Crystal; Space group; Theory; Remark; Result
PbLaAuSeTe2; Cmcm, No. 63; TASK; -; hole mass (harmonic mean over directions) 0.545 m_e
yttrium gallium selenide (YGaSe2); R-3m, No. 166; WC; -; "hole mass (harmonic mean over directions) 0.207 m_e; shear modulus (Hill average) 29.16 GPa; Young's modulus (Hill average) 72.00 GPa; elastic constant C11 84.01 GPa; elastic constant C12 21.46 GPa"
Be3ZnAt8; C2, No. 5; optB86b-vdW; -; hole mass (harmonic mean over directions) 0.620 m_e
rubidium lead zinc fluoride (Rb2PbZnF6); Fm-3m, No. 225; BLYP; -; hole mass (harmonic mean over directions) 0.940 m_e
Na2LiZr3Rh3Sn3; Imm2, No. 44; HISS; -; "hole mass (harmonic mean over directions) 0.488 m_e; shear modulus (Hill average) 71.97 GPa; Young's modulus (Hill average) 183.0 GPa; highest zone-centre vibration of the computed cell 405.6 cm⁻¹; energy of mixing from LiZrRhSn and NaZrRhSn in the F-43m structure 4.739 meV/atom; Poisson's ratio (Hill average) 0.271"
MgZn4S4Se; R3m, No. 160; r2SCAN; -; hole mass (harmonic mean over directions) 0.458 m_e
CuAgCdSnS4; I-4, No. 82; HSE12; -; hole mass (harmonic mean over directions) 0.423 m_e
Cd2Zn3Se4Te; Imm2; vdW-DF-C09; doubtful; hole mass (harmonic mean over directions) 0.204 m_e
NiSiS3; C2/m, No. 12; EV93; doubtful; hole mass (harmonic mean over directions) 2.442 m_e
silver tin gallium fluoride (AgSnGaF6); P3, No. 143; LDA; doubtful; hole mass (harmonic mean over directions) 3.944 m_e
strontium scandium indium oxide (Sr2ScIn3O8); Cm, No. 8; r²SCAN+D3(BJ)-ATM; doubtful; hole mass (harmonic mean over directions) 3.107 m_e
Y4N2BrCl5; Cm, No. 8; PBEsol; -; "hole mass (harmonic mean over directions) 2.362 m_e; shear modulus (Hill average) 18.19 GPa; Young's modulus (Hill average) 44.20 GPa; highest zone-centre vibration of the computed cell 599.9 cm⁻¹; energy of mixing from Y2NCl3 and Y2NBr3 in the C2/m structure -2.115 meV/atom; Poisson's ratio (Hill average) 0.215"
zinc gallium oxide (Zn2Ga2O5); R3m, No. 160; LDA; -; hole mass (harmonic mean over directions) 1.208 m_e
potassium magnesium bismuth bromide (KMgBiBr6); P312, No. 149; HLE17; doubtful; hole mass (harmonic mean over directions) 8.230 m_e
cadmium tin selenide (Cd4SnSe5); Imm2, No. 44; PBEsol; -; hole mass (harmonic mean over directions) 2.169 m_e
PtTeO3; P21/m, No. 11; r²SCAN+rVV10; -; "hole mass (harmonic mean over directions) 1.721 m_e; highest zone-centre vibration of the computed cell 726.1 cm⁻¹"
Ca4ZnO5; I4; r2SCAN; doubtful; hole mass (harmonic mean over directions) 2.436 m_e
Ca4As2ClI; R-3m; r²SCAN+D3(BJ)-ATM; -; hole mass (harmonic mean over directions) 0.651 m_e
Ga6AsP3Sb2; P1, No. 1; LDA; -; hole mass (harmonic mean over directions) 0.089 m_e
Cu2CdTiS2Se2; Fmm2, No. 42; LDA; doubtful; hole mass (harmonic mean over directions) 0.566 m_e
Pb2Ge2STe3; R3m, No. 160; LDA; -; hole mass (harmonic mean over directions) 0.392 m_e
BaSrZnTeO6; Cm, No. 8; SG4; doubtful; hole mass (harmonic mean over directions) 1.288 m_e
ordered SiSe1.5S0.5; P21, No. 4; rVV10; -; "hole mass (harmonic mean over directions) 1.204 m_e; shear modulus (Hill average) 10.12 GPa; Young's modulus (Hill average) 25.83 GPa; highest zone-centre vibration of the computed cell 490.3 cm⁻¹; energy of mixing from SiS2 and SiSe2 in the P21/c structure 2.557 meV/atom; Poisson's ratio (Hill average) 0.277"
SrH2PbO2Cl2; Cm, No. 8; LAK; -; hole mass (harmonic mean over directions) 2.109 m_e